First-principles data

Calculations on a Hf atom (bonded to 3 N and 5 C, and to O and F of the surface) of intact adsorbed HfCp(NMe2)3 on fluorinated (001)-oriented m-HfO$_{2}$ slab with 7.6 bridge-bonded F atoms per nm² (coverage 0.95 per nm²) with PBEsol ΔSCF on r2SCAN+rVV10 geometries (remark: its lab check passed, but had no case like this; one of several forms of this termination; the surface is metastable, as it has a lower form; less sure for a transition metal in a compound) yield an E$_{B}$(Hf 4f7/2) − E$_{B}$(substrate Hf 4f7/2) of -0.43 eV.